Simulation summary

compound & space group & system & functional & remark & result & measured \\
\hline
Ta$_2$CaO$_6$ & Pbcn & - & DFT-HSE06 & - & calculated band gap 6.1 eV & Ta2CaO6 (phase not stated): band gap 4.0 eV \\
Zr$_2$P$_2$O$_{12}$S & Pc & - & DD-RSH-CAM with spin-orbit coupling & - & calculated E$_g$^dir − E$_g$ (DD-RSH-CAM) 0.00 eV & - \\
Pb$_3$Mg$_6$Ba$_2$ & P-62m & - & DFT-r2SCAN & - & ΔE$_f$ -0.4 eV per atom & - \\
Fe$_2$La$_5$B$_6$ & R-3m & - & r2SCAN+rVV10 & - & density 6.53 g/cm3; energy relative to competing phases 18 meV atom⁻¹; atomization energy per atom 5.64 eV per atom; electronic DOS g(E$_F$) 0.41 per eV per atom & - \\
Zn$_3$Cs$_2$S$_4$ & Ibam & - & DFT-r2SCAN & - & density 4.23 g/cm3; energy relative to competing phases -35 meV atom⁻¹; atomization energy per atom 3.13 eV per atom & density 4.22 g/cm³ (Cs2Mn3S4 type, directly measured density) \\
(22-1) MgCu$_2$SiSe$_2$S$_2$ surface & C2 & - & DFT-r2SCAN & - & E$_{surf}$ 0.5 J/m² & - \\
V2Ru2Ge & I4/mmm & - & DFT-r2SCAN & - & atomic volume 13 Å3/atom & - \\
AgKO & I4/mmm & - & DFT-HSE06 & - & calculated band gap 2.9 eV & - \\
La$_3$AsS$_2$ & Immm & - & DFT-PBEsol & - & ρ(300 K) 17 μΩ·cm & - \\
MnI$_2$O$_6$ & P2$_1$ & temperature: 300, mass of: Mn, mass: 13.9 & Boltzmann equation in r2SCAN+U, with Mn's mass set to 13.9 & - & average phonon linewidth-to-frequency ratio at room temperature from the r2SCAN+U Boltzmann transport equation with the mass of one element modified 2.73 %; relative coherence contribution to the lattice thermal conductivity at room temperature (BTE, r2SCAN+U, mass of one element modified) 12.91 %; four-phonon scattering fraction for heat-carrying phonons at room temperature (BTE, r2SCAN+U, one element's mass changed) 8.6 %; phonon mean free path at 50% cumulative lattice thermal conductivity at room temperature (BTE, r2SCAN+U, one element's mass changed) 21.1 nm & - \\
SnBi$_2$Te$_4$ & R-3m & - & Boltzmann equation in r2SCAN+rVV10 & - & off-diagonal fraction κ$_{OD}$/κ$_L$ at room temperature (BTE, r2SCAN) 13.21 %; κ$_L$ anisotropy (max/min) at room temperature from the r²SCAN phonon BTE 2.44; lowest principal lattice thermal conductivity at room temperature from the phonon Boltzmann equation with r2SCAN force constants 0.59 W/m·K; mean relative phonon linewidth at room temperature (BTE, r2SCAN) 3.03 %; average lattice thermal conductivity at room temperature from the Boltzmann transport equation with r2SCAN 1.16 W/m·K & - \\
V$_3$Ca$_2$O$_8$ & C2/m & - & DFT-r2SCAN & without scattering by spins & κ$_L$ along a at room temperature (BTE, r2SCAN) 4.41 W/m·K; lattice thermal cond. κ$_{latt}$ ∥ b (T = 300 K, r2SCAN, Boltzmann eq.) 4.30 W/m·K; c-axis lattice thermal conductivity at room temperature from the Boltzmann transport equation with r2SCAN 5.15 W/m·K; Tr(κ$_L$)/3 of the isotopically pure material at room temperature (BTE, r2SCAN functional) 4.68 W/m·K; largest eigenvalue of κ$_{lat}$ (r2SCAN, phonon BTE, T = 300 K) 5.30 W/m·K & - \\
CaBaF$_4$ & Cmc2$_1$ & - & r2SCAN+rVV10 & - & atomic volume 17 Å3/atom & - \\
InSc$_3$ & Pm-3m & - & phonons alone in PBEsol, with the spins held in order, at 300 K & - & phonon-limited electron MFP at room temperature 6.4 nm; resistivity due to electron-phonon scattering at room temperature 41.36 μΩ·cm & - \\
SnPN$_3$ & P2$_1$ & - & DFT-HSE06 & - & calculated band gap 3.8 eV & - \\
Ga2SnTe & I-42d & - & Slack's formula on r2SCAN's elastic constants & - & Slack-model lattice thermal conductivity κ$_L$ at room temperature 4.6 W/m·K & - \\